Relaxed structures from a DFT study of Co on Zn's site in ZnTe (F-43m)

They can include metastable forms and reference structures, such as a clean host or a free molecule. Learned potentials proposed many of the starting structures, and made any amorphous part.

A periodic cell (CoTe128Zn127, net moment 3 μB), relaxed in HSE06:
256
Lattice="-12.2927 12.2927 12.2927 12.2927 -12.2927 12.2927 12.2927 12.2927 -12.2927" pbc="T T T"
Zn 12.294 9.224 -9.222
Zn 9.224 12.295 -9.222
Te 7.684 7.683 -7.683
Te 13.828 7.685 -7.685
Te 10.757 10.758 -7.683
Te 7.685 13.829 -7.685
Zn 6.147 6.146 -6.147
Zn 12.292 6.147 -6.148
Zn 9.22 9.22 -6.147
Zn 6.148 12.293 -6.148
Te 7.683 4.609 -4.611
Te 4.61 7.682 -4.61
Te 10.756 7.683 -4.611
Te 7.684 10.757 -4.61
Te 4.611 13.83 -4.61
Zn 18.439 3.072 -3.073
Zn 3.074 6.146 -3.073
Zn 9.219 6.145 -3.074
Zn 15.364 6.145 -3.074
Zn 6.147 9.219 -3.074
Zn 12.292 9.219 -3.073
Zn 3.074 12.293 -3.074
Zn 9.22 12.294 -3.073
Zn 6.146 15.367 -3.073
Zn 3.073 18.439 -3.072
Te 1.526 1.526 -1.526
Te 7.682 1.536 -1.537
Te 13.828 1.535 -1.537
Te 19.976 1.536 -1.536
Te 4.609 4.607 -1.537
Te 10.755 4.608 -1.538
Te 16.901 4.608 -1.537
Te 1.537 7.683 -1.538
Te 7.683 7.682 -1.538
Te 13.828 7.681 -1.537
Te 4.611 10.756 -1.537
Te 10.756 10.756 -1.537
Te 1.537 13.829 -1.536
Te 7.683 13.83 -1.536
Te 4.609 16.903 -1.536
Te 1.536 19.976 -1.535
Co 0 0.002 0
Zn 6.145 0 0.001
Zn 12.291 -0.001 0.001
Zn 18.439 0 0.001
Zn 3.071 3.071 -0.001
Zn 9.219 3.072 0
Zn 15.364 3.072 0
Zn 0.001 6.146 -0.001
Zn 6.146 6.145 -0.001
Zn 12.292 6.145 -0.001
Zn 18.439 6.144 -0.001
Zn 3.074 9.219 -0.001
Zn 9.219 9.219 -0.001
Zn 15.365 9.218 -0.001
Zn 0 12.292 0
Zn 6.147 12.292 0
Zn 3.073 15.365 0.001
Zn 0 18.439 0.001
Te 1.526 -1.524 1.526
Te 7.681 -1.536 1.538
Te 13.828 -1.537 1.538
Te 19.976 -1.535 1.538
Te -1.525 1.528 1.526
Te 4.61 1.538 1.537
Te 10.755 1.536 1.538
Te 16.902 1.536 1.537
Te 1.537 4.61 1.536
Te 7.683 4.609 1.537
Te 13.828 4.608 1.536
Te -1.537 7.682 1.535
Te 4.611 7.683 1.536
Te 10.756 7.682 1.536
Te 16.902 7.68 1.535
Te 1.537 10.755 1.536
Te 7.684 10.756 1.536
Te -1.537 13.828 1.537
Te 4.61 13.828 1.537
Te 1.536 16.902 1.537
Te -1.536 19.977 1.537
Zn 6.144 -3.072 3.075
Zn 12.292 -3.073 3.075
Zn 18.44 -3.072 3.073
Zn 3.069 0.001 3.07
Zn 9.218 0.001 3.075
Zn 15.365 0 3.074
Zn 0 3.071 3.071
Zn 6.146 3.074 3.075
Zn 12.292 3.073 3.074
Zn 18.439 3.072 3.072
Zn -3.073 6.146 3.072
Zn 3.074 6.146 3.072
Zn 9.219 6.146 3.074
Zn 15.365 6.145 3.073
Zn 0 9.218 3.072
Zn 6.147 9.219 3.073
Zn 12.292 9.219 3.072
Zn -3.074 12.291 3.073
Zn 3.074 12.291 3.073
Zn 9.22 12.292 3.073
Zn 0 15.364 3.073
Zn 6.146 15.366 3.074
Zn -3.072 18.439 3.073
Zn 3.072 18.439 3.073
Te 7.681 -4.609 4.611
Te 13.828 -4.61 4.612
Te 4.606 -1.534 4.609
Te 10.755 -1.536 4.611
Te 16.903 -1.536 4.61
Te 1.537 1.539 4.611
Te 7.682 1.538 4.612
Te 13.829 1.537 4.611
Te -1.536 4.609 4.608
Te 4.61 4.611 4.611
Te 10.756 4.61 4.611
Te 16.902 4.609 4.609
Te -4.611 7.682 4.608
Te 1.537 7.683 4.609
Te 7.684 7.683 4.611
Te 13.829 7.682 4.609
Te -1.537 10.754 4.609
Te 4.611 10.755 4.61
Te 10.756 10.756 4.609
Te -4.611 13.828 4.609
Te 1.536 13.827 4.609
Te 7.683 13.829 4.61
Te -1.537 16.901 4.609
Te 4.609 16.902 4.61
Zn 6.145 -6.147 6.147
Zn 12.292 -6.147 6.148
Zn 3.072 -3.072 6.146
Zn 9.218 -3.073 6.147
Zn 15.366 -3.073 6.147
Zn 0.001 0.002 6.147
Zn 6.144 0.001 6.147
Zn 12.292 0 6.148
Zn -3.073 3.075 6.146
Zn 3.073 3.076 6.148
Zn 9.219 3.074 6.148
Zn 15.366 3.073 6.147
Zn -6.147 6.146 6.146
Zn 0 6.146 6.145
Zn 6.147 6.147 6.148
Zn 12.292 6.147 6.149
Zn -3.075 9.218 6.145
Zn 3.073 9.219 6.146
Zn 9.221 9.22 6.148
Zn -0.001 12.291 6.145
Zn 6.148 12.292 6.148
Zn -3.074 15.364 6.145
Zn 3.072 15.364 6.146
Te 7.682 -7.684 7.683
Te 13.829 -7.685 7.684
Te 4.608 -4.61 7.683
Te 10.755 -4.61 7.684
Te 1.536 -1.536 7.684
Te 7.681 -1.536 7.683
Te 13.829 -1.536 7.683
Te -1.537 1.538 7.683
Te 4.609 1.538 7.684
Te 10.755 1.537 7.684
Te -4.61 4.61 7.683
Te 1.536 4.612 7.684
Te 7.683 4.611 7.685
Te 13.829 4.61 7.684
Te -7.684 7.683 7.683
Te -1.538 7.682 7.682
Te 4.611 7.684 7.684
Te 10.757 7.685 7.686
Te -4.611 10.755 7.682
Te 1.536 10.755 7.683
Te 7.685 10.757 7.686
Te -7.685 13.828 7.684
Te -1.538 13.827 7.682
Te 4.609 13.828 7.683
Te 1.535 16.901 7.681
Zn 12.294 -9.223 9.221
Zn 9.219 -6.148 9.22
Zn 6.145 -3.074 9.22
Zn 12.293 -3.073 9.219
Zn 3.072 0.001 9.22
Zn 9.218 0 9.22
Zn -0.001 3.075 9.22
Zn 6.146 3.075 9.221
Zn 12.293 3.073 9.221
Zn -3.075 6.147 9.22
Zn 3.073 6.148 9.221
Zn 9.22 6.148 9.222
Zn -6.147 9.219 9.22
Zn -0.001 9.219 9.22
Zn 6.148 9.22 9.221
Zn 12.293 9.223 9.223
Zn -9.223 12.293 9.223
Zn -3.075 12.291 9.219
Zn 3.073 12.291 9.22
Zn 9.223 12.292 9.223
Zn -6.147 15.365 9.218
Zn -0.001 15.364 9.218
Te 10.757 -7.684 10.756
Te 7.682 -4.611 10.755
Te 4.608 -1.537 10.756
Te 10.755 -1.537 10.756
Te 1.536 1.538 10.757
Te 7.682 1.537 10.757
Te -1.538 4.611 10.757
Te 4.61 4.612 10.758
Te 10.757 4.61 10.757
Te -4.611 7.684 10.757
Te 1.536 7.684 10.757
Te 7.686 7.686 10.759
Te -7.683 10.757 10.757
Te -1.538 10.755 10.756
Te 4.61 10.756 10.757
Te 10.767 10.767 10.768
Zn 9.222 -9.222 12.293
Zn 9.219 -3.074 12.292
Zn -0.001 0 12.293
Zn 6.145 0 12.293
Zn -3.074 3.075 12.294
Zn 3.073 3.075 12.293
Zn 9.219 3.073 12.294
Zn -6.149 6.148 12.294
Zn -0.001 6.148 12.294
Zn 6.148 6.149 12.294
Zn -9.223 9.224 12.294
Zn -3.075 9.22 12.294
Zn 3.073 9.22 12.294
Zn 9.223 9.224 12.294
Te 7.685 -7.685 13.828
Te 1.536 -1.537 13.828
Te 7.682 -1.538 13.828
Te -1.537 1.537 13.829
Te 4.609 1.537 13.829
Te -4.611 4.611 13.83
Te 1.536 4.611 13.83
Te 7.683 4.61 13.83
Te -7.686 7.686 13.83
Te -1.538 7.684 13.831
Te 4.609 7.684 13.83
Zn 6.145 -3.075 15.364
Zn 3.072 -0.001 15.365
Zn -0.001 3.074 15.366
Zn 6.146 3.073 15.366
Zn -3.075 6.147 15.367
Zn 3.073 6.147 15.367
Te 4.609 -1.538 16.901
Te 1.536 1.536 16.902
Te -1.537 4.61 16.903
Te 4.609 4.61 16.903
Zn 3.072 -3.074 18.439
Zn 0 0 18.439
Zn 6.144 -0.001 18.439
Zn -3.074 3.072 18.439
Zn 3.073 3.072 18.439
Te 1.537 -1.536 19.975
Te -1.537 1.536 19.976

A periodic cell (CoTe128Zn127, charge -1, net moment 2 μB), relaxed in HSE06:
256
Lattice="-12.2927 12.2927 12.2927 12.2927 -12.2927 12.2927 12.2927 12.2927 -12.2927" pbc="T T T"
Te 13.762 10.792 -10.791
Te 10.792 13.762 -10.792
Zn 12.325 9.242 -9.242
Zn 9.243 12.325 -9.242
Te 7.686 7.686 -7.686
Te 13.829 7.679 -7.679
Te 10.754 10.754 -7.691
Te 7.679 13.829 -7.679
Zn 6.152 6.152 -6.152
Zn 9.229 9.229 -6.156
Zn 12.291 12.292 -6.167
Zn 12.299 6.147 -6.147
Zn 6.147 12.299 -6.147
Te 7.688 4.614 -4.614
Te 13.831 4.606 -4.606
Te 4.614 7.688 -4.614
Te 10.758 7.684 -4.612
Te 7.684 10.758 -4.612
Te 4.606 13.831 -4.606
Zn 6.147 3.078 -3.078
Zn 12.293 3.071 -3.071
Zn 18.455 3.059 -3.059
Zn 3.078 6.147 -3.078
Zn 9.224 6.15 -3.076
Zn 15.37 6.142 -3.07
Zn 6.15 9.224 -3.076
Zn 12.296 9.221 -3.078
Zn 3.071 12.294 -3.071
Zn 9.221 12.297 -3.078
Zn 6.142 15.371 -3.07
Zn 3.059 18.455 -3.059
Te 1.574 1.575 -1.575
Te 7.678 1.537 -1.536
Te 13.831 1.535 -1.535
Te 19.991 1.532 -1.532
Te 4.626 4.627 -1.541
Te 10.756 4.609 -1.536
Te 16.906 4.606 -1.535
Te 1.536 7.679 -1.537
Te 7.691 7.691 -1.538
Te 13.83 7.682 -1.536
Te 4.609 10.756 -1.536
Te 10.759 10.759 -1.538
Te 1.535 13.831 -1.535
Te 7.682 13.83 -1.537
Te 4.606 16.907 -1.535
Te 1.532 19.991 -1.532
Co 0.075 0.074 -0.074
Zn 6.125 0.002 -0.002
Zn 12.291 0.001 -0.001
Zn 18.459 -0.001 0.001
Zn 21.55 3.027 0.05
Zn 3.075 3.074 -0.025
Zn 9.214 3.072 -0.001
Zn 15.371 3.071 0.004
Zn 0.002 6.126 -0.002
Zn 12.292 6.146 0.001
Zn 6.154 6.154 -0.004
Zn 3.072 9.214 -0.001
Zn 9.224 9.224 0
Zn 0.001 12.292 -0.001
Zn 6.146 12.293 0.001
Zn 3.071 15.371 0.004
Zn -0.001 18.459 0.001
Zn 3.027 21.551 0.05
Te 7.675 -1.535 1.536
Te 13.831 -1.534 1.534
Te 19.984 -1.538 1.538
Te 4.593 1.531 1.537
Te 10.754 1.536 1.537
Te 16.908 1.536 1.537
Te 1.531 4.594 1.536
Te 7.679 4.608 1.538
Te 13.83 4.609 1.538
Te -1.536 7.676 1.536
Te 4.608 7.68 1.538
Te 10.756 7.683 1.539
Te 1.536 10.754 1.537
Te 7.683 10.756 1.539
Te -1.534 13.831 1.534
Te 4.609 13.83 1.538
Te 1.536 16.907 1.537
Te -1.538 19.984 1.538
Zn 3.028 -0.049 3.037
Zn -0.049 3.028 3.036
Zn 6.138 -3.076 3.076
Zn 12.292 -3.068 3.069
Zn 18.449 -3.063 3.064
Zn 9.212 -0.002 3.071
Zn 15.37 0.004 3.072
Zn 6.131 3.061 3.063
Zn 12.29 3.073 3.074
Zn 18.445 3.076 3.077
Zn -3.076 6.139 3.076
Zn 3.06 6.131 3.062
Zn 9.216 6.143 3.073
Zn 15.364 6.149 3.078
Zn -0.003 9.212 3.071
Zn 6.143 9.216 3.073
Zn 12.29 9.222 3.08
Zn -3.069 12.292 3.068
Zn 3.073 12.291 3.074
Zn 9.221 12.29 3.08
Zn 0.003 15.37 3.072
Zn 6.149 15.364 3.078
Zn -3.064 18.449 3.064
Zn 3.076 18.444 3.077
Te 7.683 -4.611 4.612
Te 13.83 -4.602 4.602
Te 4.605 -1.536 4.607
Te 10.754 -1.536 4.61
Te 16.904 -1.534 4.609
Te 1.532 1.533 4.595
Te 7.678 1.536 4.608
Te 13.829 1.538 4.611
Te -1.536 4.605 4.606
Te 4.605 4.605 4.606
Te 10.755 4.61 4.611
Te 16.9 4.612 4.612
Te -4.612 7.683 4.611
Te 1.535 7.678 4.608
Te 7.681 7.681 4.61
Te 13.828 7.685 4.614
Te -1.537 10.754 4.61
Te 4.61 10.756 4.611
Te 10.757 10.757 4.617
Te -4.602 13.831 4.602
Te 1.537 13.829 4.611
Te 7.685 13.828 4.614
Te -1.535 16.904 4.609
Te 4.612 16.9 4.613
Zn 12.296 -6.139 6.139
Zn 3.076 -3.077 6.141
Zn 9.219 -3.077 6.15
Zn 15.369 -3.069 6.143
Zn 6.139 -0.006 6.141
Zn 12.291 0.001 6.146
Zn -3.077 3.076 6.14
Zn 3.06 3.06 6.131
Zn 9.214 3.071 6.144
Zn -0.007 6.139 6.141
Zn 6.141 6.141 6.141
Zn -3.077 9.22 6.15
Zn 3.071 9.215 6.144
Zn -6.139 12.296 6.139
Zn 0 12.291 6.146
Zn -3.069 15.369 6.143
Zn 6.152 -6.152 6.152
Zn 15.363 3.078 6.15
Zn -6.152 6.152 6.152
Zn 12.286 6.153 6.154
Zn 9.217 9.217 6.155
Zn 15.353 9.23 6.162
Zn 6.152 12.287 6.153
Zn 3.077 15.363 6.15
Te 7.686 -7.688 7.688
Te 13.833 -7.666 7.666
Te 4.612 -4.613 7.686
Te 10.755 -4.613 7.685
Te 1.536 -1.537 7.678
Te 7.681 -1.537 7.683
Te 13.828 -1.537 7.683
Te -1.537 1.536 7.677
Te 4.606 1.535 7.679
Te 10.755 1.537 7.683
Te -4.613 4.612 7.685
Te 1.535 4.607 7.679
Te 7.68 4.608 7.681
Te 13.828 4.614 7.686
Te -7.688 7.686 7.688
Te -1.538 7.682 7.683
Te 4.607 7.68 7.681
Te 10.757 7.687 7.688
Te -4.614 10.755 7.685
Te 1.537 10.755 7.683
Te 7.686 10.757 7.688
Te 13.823 10.756 7.699
Te -7.666 13.834 7.666
Te -1.537 13.828 7.683
Te 4.614 13.828 7.687
Te 10.756 13.824 7.699
Zn 12.317 -9.218 9.218
Zn 9.23 -6.162 9.232
Zn 6.149 -3.078 9.222
Zn 12.293 -3.078 9.22
Zn 3.071 -0.004 9.214
Zn 9.218 -0.002 9.219
Zn -0.004 3.072 9.214
Zn 6.142 3.071 9.215
Zn 12.289 3.079 9.222
Zn -3.079 6.149 9.221
Zn 3.07 6.143 9.215
Zn 9.216 6.152 9.217
Zn -6.162 9.23 9.232
Zn -0.002 9.219 9.219
Zn 6.152 9.216 9.217
Zn -9.218 12.318 9.218
Zn -3.079 12.294 9.221
Zn 3.079 12.289 9.222
Zn 12.243 9.258 9.265
Zn 9.257 12.244 9.264
Te 10.756 -7.7 10.762
Te 7.685 -4.614 10.757
Te 4.609 -1.538 10.756
Te 10.756 -1.539 10.757
Te 1.535 1.536 10.754
Te 7.682 1.537 10.756
Te -1.538 4.61 10.756
Te 4.606 4.607 10.755
Te 10.756 4.615 10.757
Te -4.615 7.685 10.757
Te 1.536 7.682 10.755
Te 7.679 7.679 10.756
Te -7.7 10.756 10.762
Te -1.539 10.756 10.757
Te 4.615 10.756 10.756
Te 10.792 10.792 10.823
Zn 6.152 -6.154 12.299
Zn 3.073 -3.074 12.295
Zn 9.221 -3.08 12.295
Zn 0.001 0.001 12.294
Zn 6.146 -0.001 12.292
Zn -3.074 3.074 12.295
Zn 3.071 3.071 12.291
Zn 9.221 3.078 12.289
Zn -0.002 6.147 12.292
Zn 6.147 6.148 12.286
Zn -6.154 6.153 12.299
Zn -3.08 9.222 12.296
Zn 3.078 9.222 12.289
Zn 9.242 9.242 12.261
Te 7.687 -7.688 13.829
Te 4.61 -4.611 13.83
Te 1.536 -1.537 13.831
Te 7.683 -1.539 13.829
Te -1.537 1.536 13.831
Te 4.609 1.536 13.829
Te -4.612 4.61 13.83
Te 1.535 4.61 13.829
Te 7.684 4.612 13.827
Te -7.689 7.687 13.829
Te -1.539 7.683 13.829
Te 4.611 7.684 13.827
Zn 6.143 -3.073 15.369
Zn 3.072 0.001 15.371
Zn 0.001 3.072 15.371
Zn 6.149 3.076 15.362
Zn -3.074 6.144 15.369
Zn 3.076 6.15 15.362
Te 4.607 -1.538 16.906
Te 1.536 1.537 16.906
Te -1.538 4.608 16.906
Te 4.614 4.614 16.897
Zn 3.077 3.079 18.438
Zn 0.001 0.002 18.459
Zn -3.063 3.061 18.454

A periodic cell (CoTe128Zn127, net moment 3 μB), relaxed in DD-r2SCAN (12.7% exact exchange):
256
Lattice="-12.2225 12.2225 12.2225 12.2225 -12.2225 12.2225 12.2225 12.2225 -12.2225" pbc="T T T"
Zn 12.223 9.171 -9.17
Zn 9.17 12.224 -9.17
Te 7.639 7.639 -7.639
Te 13.749 7.642 -7.641
Te 10.695 10.695 -7.639
Te 7.641 13.75 -7.641
Zn 6.111 6.111 -6.111
Zn 12.222 6.113 -6.113
Zn 9.167 9.167 -6.111
Zn 6.112 12.223 -6.112
Te 7.638 4.583 -4.583
Te 13.75 4.584 -4.584
Te 4.583 7.639 -4.583
Te 10.694 7.639 -4.583
Te 7.639 10.695 -4.583
Te 4.584 13.75 -4.584
Zn 6.11 3.055 -3.055
Zn 12.222 3.056 -3.056
Zn 18.334 3.056 -3.055
Zn 3.055 6.111 -3.055
Zn 9.166 6.111 -3.056
Zn 15.278 6.111 -3.056
Zn 6.111 9.167 -3.056
Zn 12.222 9.167 -3.055
Zn 3.056 12.223 -3.056
Zn 9.167 12.223 -3.055
Zn 6.111 15.279 -3.056
Zn 3.055 18.334 -3.055
Te 1.516 1.517 -1.516
Te 7.639 1.528 -1.527
Te 13.75 1.528 -1.528
Te 19.862 1.528 -1.527
Te 4.581 4.581 -1.527
Te 10.694 4.584 -1.528
Te 16.805 4.583 -1.528
Te 1.527 7.639 -1.527
Te 7.638 7.638 -1.527
Te 13.75 7.639 -1.528
Te 4.583 10.695 -1.528
Te 10.694 10.695 -1.527
Te 1.528 13.75 -1.528
Te 7.639 13.751 -1.528
Te 4.583 16.806 -1.528
Te 1.527 19.862 -1.527
Co -0.001 0.001 0
Zn 6.11 0 0
Zn 12.222 0 0
Zn 18.334 0 0
Zn 3.052 3.053 -0.001
Zn 9.166 3.056 0
Zn 15.278 3.056 0
Zn 0 6.111 0
Zn 6.11 6.11 0
Zn 12.222 6.111 0
Zn 3.055 9.167 0
Zn 9.166 9.166 0
Zn 0 12.223 0
Zn 6.111 12.223 0
Zn 3.055 15.278 0
Zn 0 18.334 0
Te 1.516 -1.516 1.516
Te 7.639 -1.527 1.528
Te 13.75 -1.528 1.528
Te 19.862 -1.527 1.528
Te -1.517 1.517 1.517
Te 4.583 1.528 1.528
Te 10.694 1.528 1.528
Te 16.805 1.528 1.528
Te 1.527 4.583 1.528
Te 7.639 4.584 1.528
Te 13.75 4.584 1.528
Te -1.528 7.639 1.528
Te 4.583 7.639 1.528
Te 10.694 7.639 1.528
Te 1.528 10.695 1.528
Te 7.639 10.695 1.528
Te -1.528 13.75 1.528
Te 4.583 13.75 1.528
Te 1.527 16.806 1.528
Te -1.528 19.862 1.528
Zn 6.11 -3.055 3.056
Zn 12.222 -3.056 3.057
Zn 18.334 -3.055 3.056
Zn 3.052 0 3.053
Zn 9.166 0 3.056
Zn 15.278 0 3.056
Zn -0.001 3.053 3.053
Zn 6.111 3.056 3.056
Zn 12.222 3.056 3.057
Zn 18.334 3.055 3.055
Zn -3.056 6.111 3.055
Zn 3.055 6.111 3.056
Zn 9.166 6.112 3.056
Zn 15.278 6.111 3.056
Zn 0 9.167 3.056
Zn 6.111 9.167 3.056
Zn 12.222 9.167 3.056
Zn -3.057 12.223 3.056
Zn 3.056 12.222 3.056
Zn 9.167 12.223 3.056
Zn 0 15.278 3.056
Zn 6.111 15.279 3.056
Zn -3.056 18.334 3.056
Zn 3.055 18.335 3.055
Te 7.638 -4.583 4.583
Te 13.75 -4.584 4.585
Te 4.581 -1.527 4.582
Te 10.694 -1.528 4.584
Te 16.806 -1.528 4.584
Te 1.527 1.528 4.583
Te 7.639 1.528 4.584
Te 13.75 1.528 4.584
Te -1.528 4.582 4.582
Te 4.583 4.584 4.584
Te 10.694 4.585 4.585
Te 16.806 4.583 4.583
Te -4.584 7.639 4.583
Te 1.528 7.639 4.584
Te 7.639 7.64 4.585
Te 13.75 7.639 4.584
Te -1.528 10.695 4.584
Te 4.584 10.695 4.585
Te 10.694 10.695 4.584
Te -4.585 13.75 4.585
Te 1.527 13.75 4.584
Te 7.639 13.751 4.584
Te -1.528 16.806 4.584
Te 4.583 16.807 4.583
Zn 6.111 -6.111 6.111
Zn 12.222 -6.112 6.113
Zn 3.055 -3.055 6.111
Zn 9.166 -3.055 6.111
Zn 15.278 -3.056 6.112
Zn 0 0 6.111
Zn 6.109 0.001 6.11
Zn 12.222 0 6.112
Zn -3.056 3.055 6.111
Zn 3.055 3.056 6.111
Zn 9.166 3.056 6.112
Zn 15.278 3.056 6.111
Zn -6.112 6.111 6.111
Zn 0 6.11 6.11
Zn 6.111 6.112 6.112
Zn 12.222 6.113 6.113
Zn -3.056 9.167 6.111
Zn 3.056 9.167 6.112
Zn 9.167 9.168 6.112
Zn -6.113 12.222 6.113
Zn -0.001 12.223 6.111
Zn 6.112 12.223 6.113
Zn -3.056 15.278 6.112
Zn 3.055 15.278 6.111
Te 7.638 -7.639 7.639
Te 13.749 -7.641 7.642
Te 4.582 -4.583 7.639
Te 10.694 -4.583 7.639
Te 1.527 -1.527 7.639
Te 7.638 -1.527 7.638
Te 13.75 -1.528 7.639
Te -1.528 1.528 7.639
Te 4.583 1.528 7.639
Te 10.694 1.528 7.639
Te -4.584 4.583 7.639
Te 1.528 4.584 7.639
Te 7.639 4.584 7.64
Te 13.75 4.584 7.64
Te -7.64 7.639 7.639
Te -1.528 7.638 7.638
Te 4.584 7.64 7.64
Te 10.695 7.642 7.642
Te -4.584 10.695 7.639
Te 1.527 10.695 7.639
Te 7.641 10.696 7.642
Te -7.642 13.75 7.642
Te -1.528 13.75 7.639
Te 4.583 13.751 7.639
Zn 12.223 -9.17 9.17
Zn 9.167 -6.112 9.167
Zn 6.111 -3.056 9.167
Zn 12.222 -3.056 9.167
Zn 3.055 0 9.167
Zn 9.166 0 9.167
Zn 0 3.056 9.167
Zn 6.111 3.056 9.167
Zn 12.222 3.056 9.167
Zn -3.056 6.111 9.167
Zn 3.055 6.112 9.167
Zn 9.167 6.112 9.168
Zn -6.112 9.167 9.167
Zn -0.001 9.167 9.167
Zn 6.112 9.168 9.168
Zn 12.221 9.171 9.171
Zn -9.171 12.224 9.171
Zn -3.056 12.223 9.167
Zn 3.055 12.223 9.167
Zn 9.17 12.222 9.171
Te 10.694 -7.639 10.695
Te 7.639 -4.583 10.695
Te 4.583 -1.528 10.695
Te 10.694 -1.528 10.695
Te 1.528 1.528 10.695
Te 7.639 1.528 10.695
Te -1.528 4.584 10.695
Te 4.584 4.585 10.695
Te 10.694 4.584 10.695
Te -4.584 7.64 10.695
Te 1.527 7.639 10.695
Te 7.641 7.642 10.696
Te -7.64 10.695 10.695
Te -1.528 10.695 10.695
Te 4.583 10.695 10.695
Te 10.706 10.707 10.707
Zn 9.17 -9.17 12.224
Zn 6.112 -6.113 12.223
Zn 3.056 -3.056 12.223
Zn 9.166 -3.056 12.223
Zn 0 0 12.223
Zn 6.111 0 12.223
Zn -3.057 3.056 12.223
Zn 3.056 3.056 12.223
Zn 9.166 3.056 12.223
Zn -6.113 6.113 12.223
Zn -0.001 6.112 12.223
Zn 6.112 6.113 12.223
Zn -9.171 9.171 12.224
Zn -3.056 9.167 12.223
Zn 3.055 9.167 12.223
Zn 9.17 9.171 12.222
Te 7.641 -7.641 13.75
Te 4.584 -4.584 13.75
Te 1.528 -1.528 13.75
Te 7.639 -1.528 13.751
Te -1.529 1.528 13.75
Te 4.583 1.528 13.751
Te -4.585 4.585 13.751
Te 1.527 4.584 13.751
Te 7.639 4.584 13.751
Te -7.642 7.642 13.75
Te -1.528 7.639 13.751
Te 4.583 7.639 13.751
Zn 6.111 -3.056 15.278
Zn 3.055 0 15.278
Zn -0.001 3.056 15.278
Zn 6.111 3.056 15.279
Zn -3.057 6.112 15.279
Zn 3.055 6.111 15.279
Te 4.583 -1.528 16.806
Te 1.527 1.528 16.806
Te -1.529 4.584 16.806
Te 4.583 4.583 16.807
Zn 3.055 -3.055 18.334
Zn 0 0 18.334
Zn -3.056 3.056 18.334
Zn 3.055 3.055 18.335
Te 1.527 -1.527 19.862
Te -1.528 1.528 19.862
